Simulation summary

Ca$_2$Cu$_4$Zn$_3$Al (P-4m2), neutral copper antisite on the zinc site (5-fold site), periodic cell with 30 atoms
functional: DFT-PBEsol
D(E) averaged from about 0.4 eV below to about 0.4 eV above E$_F$: 0.437 states/eV per atom

MnPdPt$_3$Zn$_3$ (Pmmm)
functional: DFT (r2SCAN)
D(E) averaged from about 0.4 eV below to about 0.4 eV above E$_F$: 0.227 states/eV per atom
DOS spin polarization near E$_F$: -12.33 %
Hill-averaged shear modulus G$_H$: 71.61 GPa
polycrystalline Young's modulus (Hill): 189.9 GPa
highest spin moment of any atom: 4.171 Bohr magnetons
ΔE$_{mix}$ vs. Pmmm MnPd$_4$Zn$_3$ and Pmmm MnPt$_4$Zn$_3$: -12.72 meV atom⁻¹

Pt5Ni3Si8 (Pm), Co substituting for Ni (site 1 of 3), 1 in 6
functional: OFR2
D(E) averaged from about 0.4 eV below to about 0.4 eV above E$_F$: 0.263 states/eV per atom

Ti$_5$Nb$_2$Au (I4/mmm), tungsten substituting for titanium (next to 8 Ti), on 1 of 20 sublattice sites
functional: hybrid DFT (HSE06)
D(E) averaged from about 0.4 eV below to about 0.4 eV above E$_F$: 0.934 states/eV per atom